DFT results

| compound | symmetry | system | functional | remark | result |
|---|---|---|---|---|---|
| Br in place of one Si atom 0.6 Å below the Co/Si-terminated CoSi(100) surface | - | Br relaxes off the site | BEEF-vdW on rescaled rev-vdW-DF2 geometries | the same calculation in rev-vdW-DF2 missed its lab check on pure metals; the clean slab may be magnetic | substitutional formation energy E_f (μ_Br from gaseous HBr minus 1/2 H₂, μ_Si from bulk solid Si) 0.97 eV |
| (O₂)_i in amorphous In–Ga–Zn–O (In:Ga:Zn = 1:1:4) | - | site beside a cavity, triplet O₂ when q = 0, metal-bonded through only one O, O–Zn bond length 2.38 Å | HSE06 | a learned potential made the glass; not checked against measurements, and a related check on crystals missed; one site in one model | correlation energy U 0.27 eV |
| wurtzite aluminium nitride | - | Ca(Al) center, M_tot = 2 μ_B at q = +1, M_tot = 1 μ_B at q = 0 | HSE06 | such energies were too low in their lab check | vertical emission energy for radiative capture of an electron by the defect in charge state +1 4.44 eV; Franck-Condon photoionization energy for hole release from charge +1 1.16 eV |
| isolated neutral B–Zn diatomic system | - | ΔE = E_pair − ΣE_atom, lowest electronic state identified | scalar-relativistic ωB97M-V | not checked against measurements | interaction energy ΔE_int at 0.35 Å 852.9 eV; interaction energy ΔE_int at 0.4 Å 616.8 eV; interaction energy ΔE_int at 0.45 Å 452.7 eV; interaction energy ΔE_int at 0.5 Å 332.9 eV; interaction energy ΔE_int at 0.6 Å 180.8 eV; interaction energy ΔE_int at 0.7 Å 103.0 eV |
| one Fe atom on free-standing pristine monolayer 1T-HfS2 | - | - | HSE06+rVV10 on r²SCAN+rVV10 geometries | not checked against measurements; may not be converged | out-of-plane migration barrier through the layer from the landing site 3.12 eV |
| the gas-phase reaction CuCl(C2H4) → CuCl + C2H4 | - | - | PBE0-D3(BJ) | this method missed its lab check | DH_298 (bond dissociation enthalpy) 164.3 kJ/mol; entropy of reaction at 298 K and 1 bar 141 J/(mol K) |
| InAs:Zn (F-43m, N_Zn = 6.6×10²⁰ cm⁻³, 3.7% of In sites) | - | ordered neutral dopants, r2SCAN+rVV10 lattice parameters of the pristine host, spin-orbit coupling neglected | HSE06 on r²SCAN geometries | this method missed its lab check | calculated ΔEg on doping (host-like band edges) -0.016 eV |
| amorphous multicomponent oxide with In, Ga and Zn cations in a mole ratio of 2:1:1 | - | O atom (neighbours Ga at 1.85 Å (which has 4 O), Ga at 1.86 Å (4 O), Zn at 1.99 Å (4 O); 2.59 Å from the defect) at an O vacancy (charge +1; the missing O was bonded to 2 In and 2 Zn; nearest metals Zn at 1.9 Å, Zn at 2.0 Å, In at 2.4 Å, In at 2.5 Å and Ga at 3.3 Å) | r2SCAN | a learned potential made the glass; it may ionize in a larger cell; this form is never the stable one in HSE06 | s-projected atomic spin population (PAW sphere) 0.003 electrons; p-projected spin density integrated over the atomic PAW sphere 0.022 electrons |
| rutile tin(IV) oxide | P4₂/mnm | C(O) center, charge +2, C1 symmetry, atom: the defect's C, with 2 O and 1 Sn as neighbours | r2SCAN | - | largest eigenvalue of the on-site force-constant matrix (all other atoms held fixed) 60.2 eV/Å²; second-largest eigenvalue of the single-atom Hessian (all other atoms frozen) 49.0 eV/Å²; on-site IFC (softest axis, other atoms fixed) 12.9 eV/Å² |
| supported W_2 cluster on bare β-phase Si₃N₄(0001) | - | - | r²SCAN+rVV10 | the surface is metastable, as it has a lower form; this method missed its lab check; reactions weren't searched for, so a lower one may exist | relative energy of the surface-bond-cleaving geometry versus the lowest-lying intact geometry -0.13 eV |
| otherwise clean Si(001)-2×1 with one P atom in the nearest top site of the same kind that isn't bonded to the site | - | reaction SiH2* → SiH* + H* (decomposition of an adsorbed fragment; the group's H moves to a surface Si atom that is two bonds from its site) bridging the two atoms of one dimer (Si and Si), surface supercell of 2.36 nm² | RPBE//r²SCAN+rVV10 | r2SCAN+rVV10 missed its lab check on barriers | activation energy barrier (Ea) 0.76 eV; reverse activation energy 0.87 eV |
| SiCl₄ on hydroxylated β-Ga₂O₃(010) (5.8 terminal and 5.8 bridging OH per nm²) | - | coverage 0.73 per nm², reacted: split into SiCl3 (on O) and Cl (on Ga), 1 Si-Cl bond opened | rev-vdW-DF2//r²SCAN+rVV10 | not checked against measurements; other products may be lower | reactive adsorption energy E_ads vs. gas-phase adsorbate (more negative = stronger binding) -1.62 eV |